Computed values

formula & symmetry & case & method & result \\
\hline
MnSnSe4 & C2/m & sheet, 1 layer & r2SCAN+rVV10 & mean NN distance 2.545 Å; z_max − z_min of the atomic positions 3.042 Å; unit cell dimension a 3.696 Å; b-axis lattice constant 6.408 Å \\
ThTlTe2Br & P21/m & (010) surface, 8.9 Å film & r2SCAN & mean NN distance 2.935 Å; extent of the slab's atomic coordinates along the surface normal 10.55 Å; minimum nearest-neighbour distance 2.751 Å \\
Mg2Cd3STe4 & Imm2, No. 44 & (100)-oriented surface, 6.7 Å film & HSE06 & mean NN distance 2.643 Å; extent of the slab's atomic coordinates along the surface normal 5.070 Å; minimum nearest-neighbour distance 2.371 Å \\
NiCuAl3 & - & (11-20)-cut slab, about 8 Å thick, with Mg for the outermost Al & PBEsol & mean NN distance 2.439 Å; z_max − z_min of the atomic positions 7.844 Å; first-neighbor distance from a substitutional site to the film's host atoms 2.537 Å \\
Sc3GeTe2 & Fddd, No. 70 & (001)-oriented surface, 12.0 Å film & r2SCAN & mean NN distance 2.767 Å; extent of the slab's atomic coordinates along the surface normal 10.43 Å; minimum nearest-neighbour distance 2.686 Å \\
PdGa3 & Cmcm & (100) surface, 6.8 Å film & r2SCAN & mean NN distance 2.488 Å; extent of the slab's atomic coordinates along the surface normal 5.107 Å; minimum nearest-neighbour distance 2.453 Å \\
Ti6MoCu & I4/mmm, No. 139 & (100)-oriented surface, 4.3 Å film & r2SCAN & mean NN distance 2.537 Å; extent of the slab's atomic coordinates along the surface normal 2.034 Å; minimum nearest-neighbour distance 2.495 Å \\
CaRuAsF & P4/nmm, No. 129 & (100)-oriented surface, 4.0 Å film & r2SCAN & mean NN distance 2.298 Å; extent of the slab's atomic coordinates along the surface normal 2.640 Å; minimum nearest-neighbour distance 2.254 Å \\
RbCuF3 & I4/mcm & (100) surface, 5.9 Å film & r2SCAN & mean NN distance 2.031 Å; extent of the slab's atomic coordinates along the surface normal 5.287 Å; minimum nearest-neighbour distance 1.808 Å \\
RuZn2Si & P63/mmc, No. 194 & (10-10)-oriented surface, 6.9 Å film & r2SCAN & mean NN distance 2.399 Å; extent of the slab's atomic coordinates along the surface normal 5.434 Å; minimum nearest-neighbour distance 2.284 Å \\
NbPt2 & Immm & (110) surface, 11.4 Å film & r2SCAN & mean NN distance 2.714 Å; extent of the slab's atomic coordinates along the surface normal 9.106 Å; minimum nearest-neighbour distance 2.691 Å \\
RbO8 & C2/m, No. 12 & (100)-oriented surface, 14.0 Å film & PBEsol & mean NN distance 1.418 Å; extent of the slab's atomic coordinates along the surface normal 14.26 Å; minimum nearest-neighbour distance 1.220 Å \\
In2Ga2S3Se3 & C2, No. 5 & (100)-oriented surface, 4.8 Å film & PBEsol & mean NN distance 2.450 Å; extent of the slab's atomic coordinates along the surface normal 3.405 Å; minimum nearest-neighbour distance 2.316 Å \\
VIrGa & P-62m, No. 189 & (10-10)-oriented surface, 6.2 Å film & r2SCAN & mean NN distance 2.517 Å; extent of the slab's atomic coordinates along the surface normal 4.329 Å; minimum nearest-neighbour distance 2.464 Å \\
Y3PdAg2 & P-3m1, No. 164 & (11-20)-oriented surface, 10.0 Å film & r2SCAN & mean NN distance 2.917 Å; extent of the slab's atomic coordinates along the surface normal 7.762 Å; minimum nearest-neighbour distance 2.814 Å \\
Y2Ni2Ga & Immm, No. 71 & (100)-oriented surface, 4.1 Å film & r2SCAN & mean NN distance 2.488 Å; extent of the slab's atomic coordinates along the surface normal 2.584 Å; minimum nearest-neighbour distance 2.272 Å \\
AuCu2Zn & Pmm2, No. 25 & (110)-oriented surface, 6.5 Å film & r2SCAN & mean NN distance 2.543 Å; extent of the slab's atomic coordinates along the surface normal 4.641 Å; minimum nearest-neighbour distance 2.487 Å \\
La6IrSn2 & P-62m & (10-10) surface, 14.7 Å film & r2SCAN & mean NN distance 3.124 Å; extent of the slab's atomic coordinates along the surface normal 13.47 Å; minimum nearest-neighbour distance 2.879 Å \\
TaMnFeSn & F-43m, No. 216 & (110)-oriented surface, 10.7 Å film & r2SCAN & mean NN distance 2.608 Å; extent of the slab's atomic coordinates along the surface normal 9.722 Å; minimum nearest-neighbour distance 2.563 Å \\
PtSe4 & P21/c, No. 14 & two-dimensional crystal, 1 layer & r2SCAN+D3(BJ) & mean NN distance 2.374 Å; z_max − z_min of the atomic positions 3.814 Å; unit cell dimension a 4.971 Å; b-axis lattice constant 6.933 Å \\
LaGa2Ge2 & P-3m1 & (11-20) surface, 8.8 Å film & r2SCAN & mean NN distance 2.645 Å; extent of the slab's atomic coordinates along the surface normal 6.795 Å; minimum nearest-neighbour distance 2.498 Å \\
Nb5Pd4As4 & I4/m, No. 87 & (110)-oriented surface, 22.2 Å film & r2SCAN & mean NN distance 2.517 Å; extent of the slab's atomic coordinates along the surface normal 21.73 Å; minimum nearest-neighbour distance 2.375 Å \\
Fe2Co3Ni2 & - & (100)-cut slab, about 8 Å thick (on the ordered crystal's own axes), with Cu for the outermost Fe & PBEsol & mean NN distance 2.393 Å; z_max − z_min of the atomic positions 6.995 Å; first-neighbor distance from a substitutional site to the film's host atoms 2.423 Å \\
TaNi3 & R-3m & (0001) surface, 12.8 Å film & r2SCAN & mean NN distance 2.510 Å; extent of the slab's atomic coordinates along the surface normal 10.61 Å; minimum nearest-neighbour distance 2.485 Å \\